DFT results

Task: estimate the HSE06 + Boltzmann transport with a constant mean free path result for Y2BiO2 [I4/mmm] (r2SCAN structure) (remark: the same calculation in r2SCAN missed its lab check; may not be converged; so anisotropic that a polycrystal's value can lie far from the mean; numerically unsure, as it hardly conducts in one direction).
Answer: low-field ordinary Hall constant at 295 K for a field applied along the a direction (positive if hole-like) -4.91 ×10⁻¹⁰ m³/C, ordinary part of the weak-field Hall coefficient at 295 K for H//c (RH < 0 if electron-like) 0.009 ×10⁻¹⁰ m³/C and ordinary Hall effect (OHE) coefficient averaged over orientations at 295 K (weak field, negative for electrons) -3.27 ×10⁻¹⁰ m³/C

Task: estimate the LAK + Boltzmann transport with a constant mean free path result for PdBe12 [I4/mmm] (r2SCAN structure) (remark: the same calculation in r2SCAN missed its lab check; a component's sign depends on the scattering that is assumed).
Answer: low-field ordinary Hall constant at 295 K for a field applied along the a direction (positive if hole-like) 3.91 ×10⁻¹⁰ m³/C, ordinary part of the weak-field Hall coefficient at 295 K for H//c (RH < 0 if electron-like) -0.884 ×10⁻¹⁰ m³/C and ordinary Hall effect (OHE) coefficient averaged over orientations at 295 K (weak field, negative for electrons) 2.31 ×10⁻¹⁰ m³/C

Q: What does PBEsol + Boltzmann transport with a constant mean free path give for Mg₂Rh₅GeB₂ [P4/mbm] (r2SCAN structure) (remark: the same calculation in r2SCAN missed its lab check)?
A: The low-field ordinary Hall constant at 295 K for a field applied along the a direction (positive if hole-like) is 11.8 ×10⁻¹⁰ m³/C, the ordinary part of the weak-field Hall coefficient at 295 K for H//c (RH < 0 if electron-like) is 9.17 ×10⁻¹⁰ m³/C and the ordinary Hall effect (OHE) coefficient averaged over orientations at 295 K (weak field, negative for electrons) is 10.9 ×10⁻¹⁰ m³/C.

Task: estimate the LAK + Boltzmann transport with a constant mean free path result for CaZn₁₁ [I4₁/amd] (r2SCAN structure) (remark: the same calculation in r2SCAN missed its lab check; the mean Hall coefficient's sign depends on the scattering that is assumed).
Answer: low-field ordinary Hall constant at 295 K for a field applied along the a direction (positive if hole-like) 1.95 ×10⁻¹⁰ m³/C, ordinary part of the weak-field Hall coefficient at 295 K for H//c (RH < 0 if electron-like) 2.95 ×10⁻¹⁰ m³/C and ordinary Hall effect (OHE) coefficient averaged over orientations at 295 K (weak field, negative for electrons) 2.28 ×10⁻¹⁰ m³/C

Task: estimate the HSE06 + Boltzmann transport with a constant relaxation time result for LuNi₄Sn [F4̄3m] (r2SCAN structure) (remark: the same calculation in r2SCAN missed its lab check on Hall coefficients for a constant mean free path).
Answer: low-field Hall coefficient R0 at T = 295 K 2.33 ×10⁻¹⁰ m³/C

Q: What does r2SCAN + SOC + Boltzmann transport with a constant relaxation time give for LaNiGa2 [Cmmm] (r2SCAN structure, axes a < c < b) (remark: the same calculation in r2SCAN missed its lab check on Hall coefficients for a constant mean free path; so anisotropic that a polycrystal's value can lie far from the mean)?
A: The low-field ordinary Hall constant at 295 K for a field applied along the a direction (positive if hole-like) is -0.376 ×10⁻¹⁰ m³/C, the ordinary low-field Hall coefficient RH for B ∥ b at 295 K (negative for electrons) is 0.935 ×10⁻¹⁰ m³/C, the ordinary part of the weak-field Hall coefficient at 295 K for H//c (RH < 0 if electron-like) is 5.54 ×10⁻¹⁰ m³/C and the ordinary Hall effect (OHE) coefficient averaged over orientations at 295 K (weak field, negative for electrons) is 2.03 ×10⁻¹⁰ m³/C.

Task: estimate the r2SCAN + Boltzmann transport with a constant mean free path result for LaMgAg [P6̄2m] (r2SCAN structure) (remark: this method missed its lab check).
Answer: low-field ordinary Hall constant at 295 K for a field applied along the a direction (positive if hole-like) 0.064 ×10⁻¹⁰ m³/C, ordinary part of the weak-field Hall coefficient at 295 K for H//c (RH < 0 if electron-like) 5.87 ×10⁻¹⁰ m³/C and ordinary Hall effect (OHE) coefficient averaged over orientations at 295 K (weak field, negative for electrons) 2.00 ×10⁻¹⁰ m³/C

Q: What does r2SCAN + Boltzmann transport with a constant mean free path give for 413 MAX phase AlTi₄N₃ (r2SCAN structure) (remark: this method missed its lab check; a component's sign depends on the scattering that is assumed; the bands' parts of the mean Hall coefficient nearly cancel, so unequal scattering could change even its sign)?
A: The low-field ordinary Hall constant at 295 K for a field applied along the a direction (positive if hole-like) is 4.87 ×10⁻¹⁰ m³/C, the ordinary part of the weak-field Hall coefficient at 295 K for H//c (RH < 0 if electron-like) is -20.6 ×10⁻¹⁰ m³/C and the ordinary Hall effect (OHE) coefficient averaged over orientations at 295 K (weak field, negative for electrons) is -3.63 ×10⁻¹⁰ m³/C.

Q: What does LAK + Boltzmann transport with a constant relaxation time give for ZrAl3-type Pd3In [I4/mmm] (r2SCAN structure) (remark: the same calculation in r2SCAN missed its lab check on Hall coefficients for a constant mean free path)?
A: The low-field ordinary Hall constant at 295 K for a field applied along the a direction (positive if hole-like) is 7.41 ×10⁻¹⁰ m³/C, the ordinary part of the weak-field Hall coefficient at 295 K for H//c (RH < 0 if electron-like) is 2.36 ×10⁻¹⁰ m³/C and the ordinary Hall effect (OHE) coefficient averaged over orientations at 295 K (weak field, negative for electrons) is 5.73 ×10⁻¹⁰ m³/C.

Q: What does r2SCAN + Boltzmann transport with a constant mean free path give for Pd4S [P-421c] (r2SCAN structure) (remark: this method missed its lab check; the mean Hall coefficient's sign depends on the scattering that is assumed; the bands' parts of the mean Hall coefficient nearly cancel, so unequal scattering could change even its sign)?
A: The low-field ordinary Hall constant at 295 K for a field applied along the a direction (positive if hole-like) is 2.83 ×10⁻¹⁰ m³/C, the ordinary part of the weak-field Hall coefficient at 295 K for H//c (RH < 0 if electron-like) is -0.241 ×10⁻¹⁰ m³/C and the ordinary Hall effect (OHE) coefficient averaged over orientations at 295 K (weak field, negative for electrons) is 1.81 ×10⁻¹⁰ m³/C.

Task: estimate the HSE06 + Boltzmann transport with a constant mean free path result for rock-salt ScAs [Fm-3m] (r2SCAN structure) (remark: the same calculation in r2SCAN missed its lab check; the mean Hall coefficient's sign depends on the scattering that is assumed).
Answer: low-field Hall coefficient R0 at T = 295 K -7.71 ×10⁻¹⁰ m³/C

Q: What does PBEsol + Boltzmann transport with a constant relaxation time give for D023 Al3Zr [I4/mmm] (r2SCAN structure) (remark: the same calculation in r2SCAN missed its lab check on Hall coefficients for a constant mean free path; a component's sign depends on the scattering that is assumed)?
A: The low-field ordinary Hall constant at 295 K for a field applied along the a direction (positive if hole-like) is -5.21 ×10⁻¹⁰ m³/C, the ordinary part of the weak-field Hall coefficient at 295 K for H//c (RH < 0 if electron-like) is -1.03 ×10⁻¹⁰ m³/C and the ordinary Hall effect (OHE) coefficient averaged over orientations at 295 K (weak field, negative for electrons) is -3.82 ×10⁻¹⁰ m³/C.

Task: estimate the r2SCAN + Boltzmann transport with a constant relaxation time result for ScZn₂ [P6₃/mmc] (r2SCAN structure) (remark: this method missed its lab check on Hall coefficients for a constant mean free path).
Answer: low-field ordinary Hall constant at 295 K for a field applied along the a direction (positive if hole-like) -0.881 ×10⁻¹⁰ m³/C, ordinary part of the weak-field Hall coefficient at 295 K for H//c (RH < 0 if electron-like) -1.09 ×10⁻¹⁰ m³/C and ordinary Hall effect (OHE) coefficient averaged over orientations at 295 K (weak field, negative for electrons) -0.951 ×10⁻¹⁰ m³/C

Q: What does LAK + Boltzmann transport with a constant relaxation time give for La₇Pd₃ [P6₃mc] (r2SCAN structure) (remark: the same calculation in r2SCAN missed its lab check on Hall coefficients for a constant mean free path)?
A: The low-field ordinary Hall constant at 295 K for a field applied along the a direction (positive if hole-like) is 5.49 ×10⁻¹⁰ m³/C, the ordinary part of the weak-field Hall coefficient at 295 K for H//c (RH < 0 if electron-like) is -10.4 ×10⁻¹⁰ m³/C and the ordinary Hall effect (OHE) coefficient averaged over orientations at 295 K (weak field, negative for electrons) is 0.196 ×10⁻¹⁰ m³/C.

Q: What does r2SCAN + Boltzmann transport with a constant mean free path give for Y₂CdGe₂ [P4/mbm] (r2SCAN structure) (remark: this method missed its lab check; a component's sign depends on the scattering that is assumed)?
A: The low-field ordinary Hall constant at 295 K for a field applied along the a direction (positive if hole-like) is -2.99 ×10⁻¹⁰ m³/C, the ordinary part of the weak-field Hall coefficient at 295 K for H//c (RH < 0 if electron-like) is 21.7 ×10⁻¹⁰ m³/C and the ordinary Hall effect (OHE) coefficient averaged over orientations at 295 K (weak field, negative for electrons) is 5.23 ×10⁻¹⁰ m³/C.

Task: estimate the LAK + Boltzmann transport with a constant mean free path result for Zr₃Al₃C₅ [P6₃/mmc] (r2SCAN structure) (remark: the same calculation in r2SCAN missed its lab check; so anisotropic that a polycrystal's value can lie far from the mean; numerically unsure, as it hardly conducts in one direction).
Answer: low-field ordinary Hall constant at 295 K for a field applied along the a direction (positive if hole-like) -4.87 ×10⁻¹⁰ m³/C, ordinary part of the weak-field Hall coefficient at 295 K for H//c (RH < 0 if electron-like) -6.40 ×10⁻¹⁰ m³/C and ordinary Hall effect (OHE) coefficient averaged over orientations at 295 K (weak field, negative for electrons) -5.38 ×10⁻¹⁰ m³/C